DFT results

We ran HSE06 on Pb3Zn5S8 (P3m1, No. 156) and found that its computed smallest direct gap is 1.084 eV.
We ran PBEsol on Ag2ZnSiS2Se2 (C2, No. 5) and found that its computed smallest direct gap is 0.826 eV.
We ran HISS on carbon diselenide (CSe2) (P4_2/mnm, No. 136) and found that its computed smallest direct gap is 3.519 eV.
When NiCdF6 (R-3, No. 148) (uniaxially strained by +2% along [0001]) is calculated with MN12-SX, the computed smallest direct gap is 4.357 eV.
We ran MS-B86bl on Cd3CaO4 (Cmmm) (+1% biaxial strain in the (001) plane) and found that its computed smallest direct gap is 0.298 eV.
We ran PBEsol on Rb3KIn4P4H4 (R3m, No. 160) and found that its computed smallest direct gap is 1.387 eV.
When In3NbO7 (C222_1, No. 20) is calculated with HSE06, the computed smallest direct gap is 2.801 eV and the hole mass (harmonic mean over directions) is 1.422 m_e.
We ran HSE06+D3 on C14H8N2Se3 (Pca2_1, No. 29) and found that its computed smallest direct gap is 1.949 eV and its hole mass (harmonic mean over directions) is 3.961 m_e.